Calculations on a free-standing (111) slab of cubic (Fm-3m) ZrO2 with 5 cation layers (with 2 H2O taken up on each face per 45 Å² cell) with r2SCAN+rVV10 (remark: not checked against measurements; the film left that phase as it relaxed, and what it became depends on the search) yield a distance between cation planes 1 and 2, counting inward from the surface (average of top and bottom faces) of 3.116 Å and a distance between cation planes 2 and 3, counting inward from the surface (average of top and bottom faces) of 3.048 Å.
Calculations on interstitial H at the Σ3 (111)[1-10] symmetric tilt grain boundary in diamond-cubic Si (most stable site, charge -1, one solute atom per 1.16 nm²) with r2SCAN (remark: no finite-size charge correction) yield a d_min(H-Si) at the H solute of 1.70 Å, a net Bader charge of the H solute of -0.57 e and a H solute Voronoi volume of 14.4 Å^3.
Calculations on an O atom (bonded to 1 Ga and 3 Zn; 3.31 Å from the defect) at an O vacancy with one H 2.4 Å away (charge -1; as H on metal; the missing O was bonded to 4 Zn; the metals nearest to the vacant site are Zn at 1.6 Å, Zn at 1.6 Å, Zn at 1.8 Å, Zn at 2.3 Å and Zn at 3.2 Å) in amorphous oxide of Ga and Zn in the atomic ratio 1:5 with r2SCAN (remark: such values missed their lab check; a learned potential made the glass; the structure isn't a minimum in HSE06; it may ionize in a larger cell; metals trap two of the electrons, and in HSE06 such forms are almost never as stable as charge +1) yield a ¹⁷O quadrupole coupling constant (C_Q) of 2.65 MHz and an electric-field-gradient (EFG) asymmetry η of 0.33.
Calculations on an ordered monolayer of the phosphonic acid C11H25O3P (R-PO(OH)2 → RPO3H* + H*, R = undecyl, H* on a surface anion) on bare wurtzite ZnO(10-10) (2.39 molecules per nm², 2 per cell) with BEEF-vdW on rev-vdW-DF2 geometries (remark: not checked against measurements; protons moved, so the layer isn't quite the equation's product) yield a reaction energy per molecule relative to the uncoated surface and gas-phase molecules (negative = favorable) of -3.66 eV.
Calculations on the band of the Al-N stretch of NH2 bonded to Al (mixed with the motion of the slab's own bonds; the lower in wavenumber of 2 such; 5 modes per cell) at the reacting site before the step N-H* + MoO2Cl2 → N-MoO2Cl* + HCl on AlN(10-10) fully covered with Al–NH2 and N–H groups (one adsorbate per top-layer Al or N) (0.9 nm² cell) with r2SCAN+rVV10 (remark: not checked against measurements) yield an infrared intensity per cell for polarization perpendicular to the surface of 0.2 km/mol.
With r2SCAN, we obtain for the recoil ejection of CuCl from the surface of Cu(100), with half a layer of Cl in fourfold hollows (c(2×2)) (kick along the outward normal to the group CuCl as a whole with ligands that it shared with its neighbours, which has 8 Cu-Cu, 1 Cu-Cl and 3 Cl-Cu bonds to the surface and whose Cu lies 1.66 Å below the highest atom, 1.01 nm² cell at 0 K) (remark: this method missed its lab check on differences between elements' cohesive energies) an energy required to fully detach neutral CuCl without re-optimisation of either fragment of 4.55 eV.
With harmonic transition-state theory on optB88-vdW//rev-vdW-DF2, we obtain for the reaction HfI4* + SiI3* → HfI3* + SiI4* on HfSi(210) with Si termination (axis convention b < c < a) (remark: the same calculation in rev-vdW-DF2 missed its lab check on barriers; an adsorbate has partly split; close to its periodic image, so may depend on the cell's size; the barrier may be too low, as DFT didn't follow the whole path; a much lower path may exist) a lg(kf/s⁻¹) at 200 °C, site-normalised, unit coverages of -2.4, a lg(kf/s⁻¹) at 300 °C, site-normalised, unit coverages of 0.1 and a lg(kf/s⁻¹) at 400 °C, site-normalised, unit coverages of 1.9.
With r2SCAN-D4//ωB97X-D3(BJ), we obtain for the gas-phase protolysis SiCl2(CH3)(N(CH3)2) + HCl → SiCl3N(CH3)2 + CH4 a reaction enthalpy ΔHr (298 K) of -85.2 kJ mol⁻¹.